formula  space group  method  result
Hf₂CuGe  P2₁/m  r2SCAN  magnitude of the Ge quadrupole coupling constant 3.68 MHz; position of the highest-frequency peak in the germanium NQR spectrum 0.567 MHz
Ag₃InBr₂F₆  C2/m  r2SCAN  formation energy per atom -1.50 eV/atom
Mg₁₁Pd₄Pt₉  Cmmm  r2SCAN  plasma frequency ωp 4.87 eV; Fermi-surface rms average of vF 8.06 ×10⁵ m/s; ρ·λ 17.5 ×10⁻¹⁶ Ω m²; plasma frequency along the direction where it is lowest 3.93 eV; ωp,max 6.19 eV; ρλ along the most favorable axis 10.8 ×10⁻¹⁶ Ω m²
C₁₇H₁₄BrNO₄  P-1  r2SCAN+rVV10  effective hole mass mh parallel to [10−1] 4.0 m₀; hole mass mh at 15° off the b-axis 25 m₀
Zr(NH₃)F₄  P-1  r2SCAN+rVV10 shifted to the HSE06 gap  optical absorption edge at 1 μm⁻¹ (direct transitions only) 7.19 eV; calculated absorption edge offset above Eg 0.38 eV; optical absorption edge at 10 μm⁻¹ (direct transitions only) 8.30 eV; α_dir(589 nm) 0.00 per μm; photovoltaic efficiency limit of a 0.5 μm film from direct optical transitions 0.0 %
Sc₄AgAu₃  R-3m  r2SCAN  ρλ product along the least favorable axis 12.7 ×10⁻¹⁶ Ω m²
CaGe₂P₂  P4₂mc  r2SCAN with spin–orbit coupling  SOC-induced valence-band spin splitting 0.00 meV; conduction band spin-splitting energy 0.00 meV
Y₃Pd₂Au  P4/mmm  r2SCAN  width of the photon-energy range with hyperbolic dispersion 0.00 eV; avg. Im ε_inter for λ from 800 to 2500 nm 16